First-principles data

When Hg substituting for Al (site 3 of 3) in In3Al3PAs5 [R3] (1 in 6) is calculated with r²SCAN, the a is 7.172 Å, the unit cell dimension c is 20.61 Å, the mean dopant-site bond length (CN = 4) is 2.637 Å and the relative variation of the volume per atom is 1.534 %.

We ran r2SCAN+D3(BJ) on a free-standing 2D crystal of ordered HfSe1.5Te0.5 [#6] (2L) (remark: doubtful) and found that its conduction band minimum below the vacuum level is 4.92 eV.

When AlB4InN2Sb4 [#8] is calculated with MACE-MPA-0 (machine-learned potential), the bulk modulus K is 73 GPa.

We ran DD-RSH-CAM on a neutral Ag vacancy in NaAgV2O4F4 [P2/c] (48-atom cell) and found that its calculated widest band gap in the vicinity of the Fermi level is 2.737 eV, its calculated E_LUMO − E_HOMO is 0.893 eV, its net spin magnetisation per cell is 1 μ_B and its maximum site-projected spin moment is 0.341 μ_B.

When a (010)-oriented Pb4SSe4Sn surface [#12] (film 6.4 angstroms in thickness) is calculated with GGA-PBEsol, the work function Φ is 4.02 eV.

We ran r²SCAN on a germanium substitutional on aluminum (next to 6 Al and 6 Ta) in Al2C4Ta5Ti [#156] (1 out of 8) and found that its a is 3.097 Å, its unit cell dimension c is 18.95 Å, its mean dopant-site bond length (CN = 12) is 2.959 Å and its relative variation of the volume per atom is -0.259 %.

When a titanium substitutional on niobium in barium iron niobate [#123] (1 out of 4) is calculated with HSE (remark: not the ground state), the DOS within ~0.4 eV of EF is 0.032 states/eV per atom, the spin polarisation near the Fermi level is 99.93 %, the net spin magnetisation per cell is 19 μ_B and the maximum site-projected spin moment is 4.054 μ_B.

We ran r2SCAN+rVV10 on a (001)-oriented AsPd2Se surface [#14] (film 5.7 angstroms in thickness) (remark: doubtful: it includes the strain energy of another functional's geometry) and found that its surface energy is 1.01 J/m2.

We ran r²SCAN on a lead substitutional on indium in Ga5InSb6 [#1] (1 out of 4) and found that its a is 4.402 Å, its b-axis lattice constant is 7.630 Å, its unit cell dimension c is 11.64 Å, its mean dopant-site bond length (CN = 4) is 2.893 Å and its relative variation of the volume per atom is 1.194 %.

We ran HSE on a (010)-oriented strontium peroxide surface [#15] (film 3.8 angstroms in thickness) and found that its conduction band minimum below the vacuum level is 1.50 eV.

We ran r2SCAN+D3(BJ) on PtNiS4 [P2/m] and found that its a is 4.935 Å, its b-axis lattice constant is 3.455 Å, its unit cell dimension c is 5.976 Å, its theoretical density is 6.225 g/cm3, its nearest-neighbor distance averaged over all atoms is 2.293 Å and its interaxial angle β in the conventional cell is 90.17 deg.

When Ba2Ag6In [P-3m1] is calculated with MACE-MPA-0 (machine-learned potential), the ΔEf is -0.21 eV per atom.

We ran HSE on Au8Ge [#139] and found that its calculated bandgap energy is 0.00 eV.

When a sulfur substitutional on oxygen (site 1 of 3) in Ba5O15Ta4 [#164] (1 out of 15) is calculated with DFT-LDA (remark: doubtful: it includes the strain energy of another functional's geometry), the substitution energy is 4.24 eV.

We ran HSE on PdNi4S8 [F-43m] and found that its DOS within ~0.4 eV of EF is 0.214 states/eV per atom.

We ran HISS on a (11-20)-oriented CHf6N2 surface [#162] (film 8.3 angstroms in thickness) (remark: doubtful: it includes the strain energy of another functional's geometry) and found that its surface energy is 2.79 J/m2.

When an antimony substitutional on niobium in L10 IrNb (1 out of 16) is calculated with GGA-PBEsol, the DOS within ~0.4 eV of EF is 0.772 states/eV per atom.

When a (001)-oriented F8Zn2Zr surface [#12] (film 4.3 angstroms in thickness) is calculated with SCAN+rVV10, the conduction band minimum below the vacuum level is 3.24 eV.

When Ti2Si [I4/mcm] is calculated with r²SCAN, the a is 6.138 Å, the unit cell dimension c is 4.920 Å, the theoretical density is 4.436 g/cm3, the nearest-neighbor distance averaged over all atoms is 2.574 Å and the average nearest-neighbor distance around Ti (CN = 15) is 2.980 Å.

We ran rVV10 on neutral sulfur on the selenium site (site 3 of 3) in PtSSe3Zr [#6] (pure-element reservoirs, 24-atom supercell) and found that its formation enthalpy is -0.47 eV.

When Ca2Cd2P3 [#12] is calculated with PET-OMAD-S (machine-learned potential), the volume per atom is 21.5 Å³ per atom.

We ran GGA-PBEsol on a nitrogen substitutional on phosphorus (site 3 of 3) in ordered GaP0.375As0.625 [#8] (1 out of 6) and found that its substitution energy is 1.15 eV.

We ran GGA-PBEsol on AlBa2 [#12] and found that its volume per atom is 45.4 Å³ per atom.

We ran r²SCAN on neutral interstitial lithium in AlN7Sc4Y2 [#166] (pure-element reservoirs, 42-atom supercell) and found that its formation enthalpy is 2.05 eV.

We ran PET-MAD-S 1.6 (machine-learned potential) on Ag5As2CuS8 [#5] and found that its ΔEf is -0.19 eV per atom.

When Y8TeSeS8 [P-1] is calculated with MACE-MPA-0 (machine-learned potential), the bulk modulus K is 56 GPa.

When a (100)-oriented AuLaO3 surface [#11] (film 7.6 angstroms in thickness) is calculated with HSE, the conduction band minimum below the vacuum level is 1.86 eV.

We ran HSEsol on the (10-10) surface of SrLa2Cu6 [P6/mmm] (19.1 Å film) and found that its work function Φ is 3.28 eV.

When a (100)-oriented AlInMg surface [#129] (film 10.8 angstroms in thickness) is calculated with GGA-PBEsol, the DOS within ~0.2 eV of EF is 0.540 states/eV per atom.

When a (100)-oriented slab of Nb2Se (with a thickness of about 14 Å) is calculated with GGA-PBEsol, the DOS within ~0.2 eV of EF is 0.527 states/eV per atom.

We ran HSE on a (10-10)-oriented slab of Cu7Zn2 (with a thickness of about 12 Å) and found that its DOS within ~0.2 eV of EF is 0.235 states/eV per atom.

When a (101)-oriented Ga3NbZr4 surface [#140] (film 7.0 angstroms in thickness) is calculated with HSE (remark: doubtful: it includes the strain energy of another functional's geometry), the surface energy is 1.94 J/m2.